Computed values

crystal; space group; functional; result
HgBH3Te; I-4, no. 82; HSE06 with spin-orbit coupling; "offset of the lowest direct bandgap above the fundamental bandgap (HSE06 hybrid functional with spin–orbit interaction) 0.14 eV; HSE06 band gap reduction due to spin-orbit coupling 0.06 eV"
PdGeS3; Pbam, no. 55; HSE06 with spin-orbit coupling; "offset of the lowest direct bandgap above the fundamental bandgap (HSE06 hybrid functional with spin–orbit interaction) 0.28 eV; HSE06 band gap reduction due to spin-orbit coupling 0.00 eV"
PdSiS3; Pmma, no. 51; HSE06 with spin-orbit coupling; "offset of the lowest direct bandgap above the fundamental bandgap (HSE06 hybrid functional with spin–orbit interaction) 0.40 eV; HSE06 band gap reduction due to spin-orbit coupling -0.01 eV"
KBiTe; R-3m, no. 166; HSE06 with spin-orbit coupling; "offset of the lowest direct bandgap above the fundamental bandgap (HSE06 hybrid functional with spin–orbit interaction) 0.00 eV; HSE06 band gap reduction due to spin-orbit coupling -0.56 eV; Eg (HSE06, no SOC) 0.00 eV"